Simulation summary

SnSi2Ge (Cm) | HSE06 | enthalpy of mixing ΔH_mix from the Cm end members SnSi3 and SnGe3 10.03 meV/atom